First-principles data

TaIr in Pmma, Bi substituting for Ir (site 2 of 2), 1 in 12 by r²SCAN → N(E) within ~0.4 eV of E$_{F}$ 0.682 states/eV per atom
Ga$_{3}$Ti$_{2}$Zn in P2/m by r2SCAN+D3(BJ)-ATM → N(E) within ~0.4 eV of E$_{F}$ 0.404 states/eV per atom
YAg2Al2 in Cmme by OFR2 → N(E) within ~0.4 eV of E$_{F}$ 0.492 states/eV per atom
CLaSc in Pmmn, neutral vacant C site (VC), 36 atoms per supercell by PBEsol (remark: doubtful: the average over energy may be far from the value at the Fermi level itself, and can even change the other way) → N(E) within ~0.4 eV of E$_{F}$ 1.003 states/eV per atom
MoNbSe$_{8}$Ta$_{2}$ in Imm2 by r2SCAN+D3(BJ) → N(E) within ~0.4 eV of E$_{F}$ 0.569 states/eV per atom
MgLaRhSi2 in F222 by HSE06 → N(E) within ~0.4 eV of E$_{F}$ 0.346 states/eV per atom
B2 CuPd, Re on the Pd site (RePd), 1/16 substitution by AM05 (remark: doubtful) → N(E) within ~0.4 eV of E$_{F}$ 0.741 states/eV per atom
Al$_{4}$MnPt$_{2}$ in R$\bar{3}$m by MS-PBEl → N(E) within ~0.4 eV of E$_{F}$ 0.403 states/eV per atom, spin polarisation of the electronic states near the Fermi level -15.85 %, largest atomic spin magnetic moment 3.498 Bohr magnetons